Simulation summary

reaction Ir(EtCp)(chd)(g) + 69/4 O2(g) → Ir(s) + 13 CO2(g) + 17/2 H2O(g), chd: 1,3-cyclohexadiene by ωB97M-V with measured sublimation enthalpies (remark: this method missed its lab check) => reaction enthalpy at 298 K -74.62 eV
gaseous Mo(CO)2(NH3), name: amminedicarbonylmolybdenum by ωB97X-D3(BJ) (remark: a ground state's spin is unsure) => zero-point energy 1.503 eV